Simulation summary

According to r²SCAN+SOC + Boltzmann transport with a constant mean free path, BaPt2 [Fd-3m] (r2SCAN-optimized geometry) (remark: the same calculation in r2SCAN missed its lab check; the mean Hall coefficient's sign depends on the scattering that is assumed) has a weak-field ordinary Hall coefficient at 295 K of -4.49 ×10⁻¹⁰ m³/C.
According to PBEsol + Boltzmann transport with electron-phonon scattering, LaNiC2 [Amm2] (axes a < b < c) (remark: the same calculation in r2SCAN missed its lab check on Hall coefficients for a constant mean free path; so anisotropic that a polycrystal's value can lie far from the mean) has a 295 K ordinary Hall coeff. (low field, B along a, − for electrons, + for holes) of 9.18 ×10⁻¹⁰ m³/C, a low-field Hall coefficient R_0 for H ∥ b at T = 295 K of -0.315 ×10⁻¹⁰ m³/C, a normal Hall coefficient at 295 K in a weak magnetic field parallel to c (negative for n-type conduction) of 0.126 ×10⁻¹⁰ m³/C, an orientation-averaged normal Hall coefficient at 295 K (low field, negative for n-type conduction) of 3.00 ×10⁻¹⁰ m³/C and a Hall mobility μ_H limited by electron-phonon scattering (T = 295 K, from orientationally averaged quantities) of 3.8 cm2/V·s.
At the r²SCAN+SOC + Boltzmann transport with a constant mean free path level, Pd5CdSe [P4/mmm] (r2SCAN structure) (remark: the same calculation in r2SCAN missed its lab check; a component's sign depends on the scattering that is assumed) shows a 295 K ordinary Hall coeff. (low field, B along a, − for electrons, + for holes) of 4.26 ×10⁻¹⁰ m³/C, a normal Hall coefficient at 295 K in a weak magnetic field parallel to c (negative for n-type conduction) of -6.30 ×10⁻¹⁰ m³/C and an orientation-averaged normal Hall coefficient at 295 K (low field, negative for n-type conduction) of 0.740 ×10⁻¹⁰ m³/C.
At the HSE06 + Boltzmann transport with a constant relaxation time level, Sr2GeN2 [Cmce] (r2SCAN structure, axes a < b < c) (remark: the same calculation in r2SCAN missed its lab check on Hall coefficients for a constant mean free path; its Fermi surface is small, so slight doping could change this greatly; this method found a gap on its coarse mesh, which may be false; the mean Hall coefficient's sign depends on the scattering that is assumed; so anisotropic that a polycrystal's value can lie far from the mean) shows a 295 K ordinary Hall coeff. (low field, B along a, − for electrons, + for holes) of 790 ×10⁻¹⁰ m³/C, a low-field Hall coefficient R_0 for H ∥ b at T = 295 K of 210 ×10⁻¹⁰ m³/C, a normal Hall coefficient at 295 K in a weak magnetic field parallel to c (negative for n-type conduction) of 567 ×10⁻¹⁰ m³/C and an orientation-averaged normal Hall coefficient at 295 K (low field, negative for n-type conduction) of 522 ×10⁻¹⁰ m³/C.
At the HSE06 + Boltzmann transport with a constant relaxation time level, Bi7Cu4S12 [C2/m] (r²SCAN geometry, b < c < a setting) (remark: the same calculation in r2SCAN missed its lab check on Hall coefficients for a constant mean free path; a component's sign depends on the scattering that is assumed; so anisotropic that a polycrystal's value can lie far from the mean) shows an orientation-averaged normal Hall coefficient at 295 K (low field, negative for n-type conduction) of -70.9 ×10⁻¹⁰ m³/C.
According to PBEsol + Boltzmann transport with a constant relaxation time, CuLuSi [P63/mmc] (r2SCAN-optimized geometry) (remark: the same calculation in r2SCAN missed its lab check on Hall coefficients for a constant mean free path; the mean Hall coefficient's sign depends on the scattering that is assumed) has a 295 K ordinary Hall coeff. (low field, B along a, − for electrons, + for holes) of 7.70 ×10⁻¹⁰ m³/C, a normal Hall coefficient at 295 K in a weak magnetic field parallel to c (negative for n-type conduction) of 6.96 ×10⁻¹⁰ m³/C and an orientation-averaged normal Hall coefficient at 295 K (low field, negative for n-type conduction) of 7.46 ×10⁻¹⁰ m³/C.
At the r²SCAN + Boltzmann transport with a constant relaxation time level, Pd4S (tetrapalladium sulfide) [P-421c] (r2SCAN-optimized geometry) (remark: this method missed its lab check on Hall coefficients for a constant mean free path; the mean Hall coefficient's sign depends on the scattering that is assumed) shows a 295 K ordinary Hall coeff. (low field, B along a, − for electrons, + for holes) of 2.46 ×10⁻¹⁰ m³/C, a normal Hall coefficient at 295 K in a weak magnetic field parallel to c (negative for n-type conduction) of -5.10 ×10⁻¹⁰ m³/C and an orientation-averaged normal Hall coefficient at 295 K (low field, negative for n-type conduction) of -0.059 ×10⁻¹⁰ m³/C.
At the LAK + Boltzmann transport with a constant relaxation time level, In5Y3 [Cmcm] (at the r2SCAN equilibrium geometry, lattice constants ordered b < a < c) (remark: the same calculation in r2SCAN missed its lab check on Hall coefficients for a constant mean free path; the mean Hall coefficient's sign depends on the scattering that is assumed) shows a 295 K ordinary Hall coeff. (low field, B along a, − for electrons, + for holes) of -1.30 ×10⁻¹⁰ m³/C, a low-field Hall coefficient R_0 for H ∥ b at T = 295 K of -5.59 ×10⁻¹⁰ m³/C, a normal Hall coefficient at 295 K in a weak magnetic field parallel to c (negative for n-type conduction) of -5.17 ×10⁻¹⁰ m³/C and an orientation-averaged normal Hall coefficient at 295 K (low field, negative for n-type conduction) of -4.02 ×10⁻¹⁰ m³/C.
According to HSE06 + Boltzmann transport with a constant relaxation time, LaTe3 (lanthanum tritelluride) [Cmcm] (r2SCAN-optimized geometry with lattice parameters a < c < b) (remark: the same calculation in r2SCAN missed its lab check on Hall coefficients for a constant mean free path; without dispersion, so weakly bound layers or chains may lie too far apart; may not be converged; so anisotropic that a polycrystal's value can lie far from the mean; numerically unsure, as it hardly conducts in one direction) has a 295 K ordinary Hall coeff. (low field, B along a, − for electrons, + for holes) of -17.4 ×10⁻¹⁰ m³/C, a low-field Hall coefficient R_0 for H ∥ b at T = 295 K of 0.535 ×10⁻¹⁰ m³/C, a normal Hall coefficient at 295 K in a weak magnetic field parallel to c (negative for n-type conduction) of -16.5 ×10⁻¹⁰ m³/C and an orientation-averaged normal Hall coefficient at 295 K (low field, negative for n-type conduction) of -11.1 ×10⁻¹⁰ m³/C.
At the r²SCAN + Boltzmann transport with a constant relaxation time level, AgMo6Te6 [C2/m] (r²SCAN geometry, b < c < a setting) (remark: this method missed its lab check on Hall coefficients for a constant mean free path; without dispersion, so weakly bound layers or chains may lie too far apart; the mean Hall coefficient's sign depends on the scattering that is assumed; so anisotropic that a polycrystal's value can lie far from the mean) shows an orientation-averaged normal Hall coefficient at 295 K (low field, negative for n-type conduction) of -2.12 ×10⁻¹⁰ m³/C.
According to r²SCAN + Boltzmann transport with a constant relaxation time, B2Rh5Sc3 [P4/mbm] (r2SCAN-optimized geometry) (remark: this method missed its lab check on Hall coefficients for a constant mean free path; so anisotropic that a polycrystal's value can lie far from the mean) has a 295 K ordinary Hall coeff. (low field, B along a, − for electrons, + for holes) of 4.53 ×10⁻¹⁰ m³/C, a normal Hall coefficient at 295 K in a weak magnetic field parallel to c (negative for n-type conduction) of 17.3 ×10⁻¹⁰ m³/C and an orientation-averaged normal Hall coefficient at 295 K (low field, negative for n-type conduction) of 8.78 ×10⁻¹⁰ m³/C.
According to r²SCAN + Boltzmann transport with a constant relaxation time, Ba5Sn3 [I4/mcm] (r2SCAN-optimized geometry) (remark: this method missed its lab check on Hall coefficients for a constant mean free path; its Fermi surface is small, so slight doping could change this greatly; so anisotropic that a polycrystal's value can lie far from the mean) has a 295 K ordinary Hall coeff. (low field, B along a, − for electrons, + for holes) of -110 ×10⁻¹⁰ m³/C, a normal Hall coefficient at 295 K in a weak magnetic field parallel to c (negative for n-type conduction) of 199 ×10⁻¹⁰ m³/C and an orientation-averaged normal Hall coefficient at 295 K (low field, negative for n-type conduction) of -6.90 ×10⁻¹⁰ m³/C.